DFT results

We ran PBEsol on a (001) slab of Lu1 Sn2 (thickness ≈ 8 Å, Dy substituted for the outermost Lu) and found that its total magnetic moment per atom is 0.77 Bohr magnetons per atom.

We ran r²SCAN on Ge_In in Al1 As4 Ga2 In1 in Amm2 (1/8 substitution) and found that its lattice parameter a is 4.082 angstrom, its length of lattice vector b is 8.169 angstrom, its c-axis lattice parameter is 11.58 angstrom, its mean distance between the dopant and its 4 nearest neighbours is 2.466 angstrom and its per-atom volume change ΔV/V_0 is -0.147 %.

When Cs2 H4 Pd1(100) surface in P42/mnm (slab thickness = 12.2 Å) is calculated with PBEsol, the E_surf is 0.17 J/m^2.

When Mg_Cu in T′-lanthanum cuprate in I4/mmm (1/5 substitution) is calculated with PBEsol+DMFT, the max. long-lived d moment (PM state) is 0.150 μB and the maximum equal-time d-shell moment is 0.758 μB.

When a neutral V-on-Si antisite (next to 2 Hf, 2 Si and 4 Ti) in HfTi2VSi8 in P1 (36-atom cell, from the pure elements) is calculated with MS-PBEl (remark: doubtful: it includes the strain energy of another functional's geometry), the formation energy E_f is 0.79 eV.

We ran MS-B86bl on a neutral Se interstitial in ScGeSe in P4/nmm (24-atom cell) and found that its near-Fermi-level density of states (DOS, window half-width ≈ 0.4 eV) is 0.210 states/eV per atom.

We ran r²SCAN on V_F⁰ in Cr1 F6 Tl1 in R-3 (supercell of 32 atoms) and found that its total spin magnetic moment of the cell is 11 μB and its largest on-site spin moment is 2.832 μB.

We ran HSE06 on As_i⁰ in As1 Mo1 P3 Ta3 in Amm2 (24-atom supercell, referenced to the pure elements) (remark: doubtful: it includes the strain energy of another functional's geometry) and found that its formation energy E_f is 6.85 eV.